crystal; symmetry; theory; K0 [GPa]; measured
ulexite (NaCaB₅O₆(OH)₆·5H₂O); -; AM05, Reuss's bound, as under hydrostatic pressure; 35; -
rocksalt hafnium nitride; #225; OFR2; 291; bulk modulus = 306 GPa (rock salt)